Computed values

Q: What does PBEsol on r2SCAN geometries give for an extra Au atom in amorphous Ir45Ta55 (relaxed from the largest voids, mean over sites) (remark: the same calculation in r2SCAN missed its lab check; a learned potential made the glass; single hops understate the barrier to diffusion)?
A: The barrier of the easiest single hop is 1.75 eV.

Q: What does RPBE on r2SCAN geometries give for an extra Ag atom in amorphous Ir45Ta55 (relaxed from the largest voids, mean over sites) (remark: the same calculation in r2SCAN missed its lab check; a learned potential made the glass; other atoms move most in some hops; single hops understate the barrier to diffusion)?
A: The barrier of the easiest single hop is 2.12 eV.

Q: What does DFT-r2SCAN give for an added Pt atom in a-Ta$_{50}$N$_{32}$O$_{18}$ (relaxed from the largest voids, mean over sites) (remark: this method missed its lab check; a learned potential made the glass; other atoms move most in some hops; the glass settled further at some sites; single hops understate the barrier to diffusion)?
A: The barrier of the easiest single hop is 1.85 eV and the solution energy at the easiest hop's saddle (against bulk Pt) is 2.02 eV.

Task: estimate the DFT-r2SCAN result for an added Na atom in a-Ru$_{50}$Zr$_{50}$ (relaxed from the largest voids, mean over sites) (remark: this method missed its lab check; a learned potential made the glass; single hops understate the barrier to diffusion).
Answer: barrier of the easiest single hop 1.42 eV

Task: estimate the PBEsol on r2SCAN geometries result for an extra V atom in amorphous Ti38B25N37 (relaxed from the largest voids, mean over sites) (remark: the same calculation in r2SCAN missed its lab check; a learned potential made the glass; the glass settled further at some sites; single hops understate the barrier to diffusion).
Answer: barrier of the easiest single hop 2.16 eV and solution energy at the easiest hop's saddle (against bulk V) 1.17 eV

Q: What does PBEsol on r2SCAN geometries give for an added Cu atom in a-W$_4$N (relaxed from the largest voids, mean over sites) (remark: the same calculation in r2SCAN missed its lab check; a learned potential made the glass; single hops understate the barrier to diffusion)?
A: The barrier of the easiest single hop is 1.59 eV.

Task: estimate the DFT-r2SCAN result for an added Li atom in a-Ni$_{50}$Ta$_{50}$ (relaxed from the largest voids, mean over sites) (remark: this method missed its lab check; a learned potential made the glass; single hops understate the barrier to diffusion).
Answer: barrier of the easiest single hop 1.16 eV